Formula & Symmetry & System & Method & Remark & E_form [eV per atom] \\
\hline
hexagonal LaZnSi & No. 194 & - & HSE06 & doubtful: it includes the strain energy of another functional's geometry & -0.71 \\
monoclinic MgSn4ZnO6 & No. 8 & ultrathin sheet, 1-layer-thick film & r2SCAN+D3(BJ) & - & -1.45 \\
hexagonal Mn3Al9Si & No. 194 & - & PBEsol & doubtful & -0.30 \\
BaZn2AlGe & I4mm & - & PBEsol & - & -0.34 \\
trigonal CdHg5Te6 & No. 157 & - & PBEsol & - & -0.17 \\
rhombohedral Sc2Se3 & No. 166 & ultrathin sheet, 1-layer-thick film & rVV10 & - & -1.58 \\
monoclinic Zn3CdGe2Pb2As8 & No. 5 & - & AM05 & doubtful: it includes the strain energy of another functional's geometry & -0.04 \\
tetragonal Mg4Sc5Rh & No. 123 & - & PET-OMAD-S (machine-learned potential) & - & -0.22 \\